DFT results

With ωB97X-D3(BJ), we obtain for the product complex of the gas-phase ligand exchange Ta((CH3)3CN)(N(CH3)2)3 + Al(CH3)2Cl → Ta((CH3)3CN)(N(CH3)2)2Cl + Al(N(CH3)2)(CH3)2 (S = 0) a Ta-N distance (bond that the reaction breaks) of 2.25 Å, a Ta-N Mayer bond order (bond that the reaction breaks) of 0.54, a Al-Cl distance (bond that the reaction breaks) of 4.82 Å, a Al-Cl Mayer bond order (bond that the reaction breaks) of 0.00, a Ta-Cl distance (bond that the reaction forms) of 2.40 Å and a Ta-Cl Mayer bond order (bond that the reaction forms) of 0.96.
With ωB97X-D3(BJ), we obtain for the transition state of the gas-phase ligand exchange Ta(N(CH3)2)5 + Si2H6 → TaH(N(CH3)2)4 + CH3N(CH3)SiH2SiH3 (on the S = 0 spin surface) a Ta-N distance (breaking bond) of 2.31 Å, a Ta-N Mayer bond order (breaking bond) of 0.39, a Si-H distance (breaking bond) of 1.60 Å, a Si-H Mayer bond order (breaking bond) of 0.51, a Ta-H distance (forming bond) of 1.96 Å and a Ta-H Mayer bond order (forming bond) of 0.37.
With ωB97X-D3(BJ), we obtain for the product complex of the gas-phase reaction Ta(N(CH3)2)5 + SiH3OH → Ta(N(CH3)2)4(OSiH3) + HN(CH3)2 (singlet; second reactant: a molecular model of a lone silanol, in its smallest model; surface modeled: silica) a Ta-N distance (bond that the reaction breaks) of 2.46 Å, a Ta-N Mayer bond order (bond that the reaction breaks) of 0.31, a H-O distance (bond that the reaction breaks) of 2.21 Å, a H-O Mayer bond order (bond that the reaction breaks) of 0.00, a Ta-O distance (bond that the reaction forms) of 2.01 Å and a Ta-O Mayer bond order (bond that the reaction forms) of 0.78.
Calculations on the gas-phase silylation Ta((CH3)3CN)(N(CH3)2)3 + SiHCl3 → Ta((CH3)3CN)(N(CH3)2)2(SiCl3) + HN(CH3)2 with ωB97X-D3(BJ) yield a Ta-N distance (reacting bond in the first reactant) of 2.00 Å, a Ta-N Mayer bond order (reacting bond in the first reactant) of 1.06, a Hirshfeld charge on the Ta in the first reactant of 0.67 e, a H-Si distance (reacting bond in the second reactant) of 1.47 Å and a H-Si Mayer bond order (reacting bond in the second reactant) of 0.94.